Calculated properties

formula, symmetry, case, theory, surface energy [J/m2]
AlNbN₂, "R3̄m, rhombohedral", "(112̄0) slab, 7.2 Å film", r²SCAN, 2.9